Calculated properties

crystal, space group, case, method, remark, result
potassium hexafluorobromate(V), "R-3m, #166", "(11-20) surface, thickness t = 3.8 Å", HSE, -, surface formation energy 0.07 J m-2
L12 NbRu3, "Pm-3m, #221", "Si-on-Nb substitution (Si_Nb), with 12.5% silicon", optB88-vdW, -, electronic density of states near the Fermi level (within about 0.4 eV) 1.078 states/eV per atom
Mn2VS4, C2/m, "(001) surface, 10.4 Å film", GGA-PBEsol, -, electronic density of states near the Fermi level (within about 0.2 eV) 0.738 states/eV per atom; DOS spin polarization near E_F -9.78 %; maximum local spin moment 2.625 Bohr magnetons
Ru5Ta4Zn (1 1 0), "P4/mmm, #123", thickness t = 4.5 Å, HSE, -, work function 4.55 eV
Ti2GaN, P63/mmc, "Hf substituting for Ti, 1 in 16", optB88-vdW, -, electronic density of states near the Fermi level (within about 0.4 eV) 0.444 states/eV per atom
B2 TiRu, Pm-3m, "W substituting for Ru, 1 in 16", rMS-RPBEl, -, electronic density of states near the Fermi level (within about 0.4 eV) 0.313 states/eV per atom
D019 Co3Mo, "P6_3/mmc, #194", "Hf-on-Mo substitution (Hf_Mo), sublattice concentration 1/6", r²SCAN, doubtful, energy of substitution -0.85 eV
wurtzite aluminium nitride, -, "Cr-on-Al substitution (Cr_Al), sublattice concentration 1/36", r²SCAN, -, total spin magnetic moment of the cell 3 Bohr magnetons; maximum local spin moment 2.473 Bohr magnetons
FePt3 (1 0 0), "I4/mmm, #139", thickness t = 3.9 Å, N12, -, electronic density of states near the Fermi level (within about 0.2 eV) 1.328 states/eV per atom; DOS spin polarization near E_F -46.92 %; maximum local spin moment 3.111 Bohr magnetons
Al4CaIr2Rh (10-10), "R-3m, #166", thickness t = 6.1 Å, r2SCAN+SOC, -, electronic density of states near the Fermi level (within about 0.2 eV) 0.381 states/eV per atom
S2SeY4, "R-3m, #166", -, HSE, -, calculated band gap E_g 0.00 eV
AgCaSr (1 1 0), "I4mm, #107", thickness t = 10.7 Å, SCAN, -, work function 2.71 eV